DFT results

Calculations on the gas-phase ligand exchange WOF4 + Al(C2H5)3 → WO(C2H5)F3 + Al(C2H5)2F with ωB97M-V//ωB97X-D3(BJ) (remark: not checked against measurements) yield an enthalpy change at 298 K from the separated reactants to the singlet activated complex of step 2 of 2 of -59.8 kJ mol⁻¹.
With rev-vdW-DF2, we obtain for the SiH2Cl–Cl bond-breaking step SiH2Cl2* → SiH2Cl* + Cl* on Si-terminated t-WSi2(112) with 4.8 CH3 nm⁻² preadsorbed (1.24 nm² cell) (remark: this method missed its lab check on clean surfaces' barriers; the barrier may be too high, as the path starts above the reactants' lowest state; the layer rearranges into a higher form than its reference, and a lower one may exist) a reaction barrier measured from the adsorbed reactant of 1.57 eV, an Ea,app (from the gas-phase reactant) of 1.31 eV and a change in apparent activation energy relative to the clean surface, both measured from the gas phase of 1.21 eV.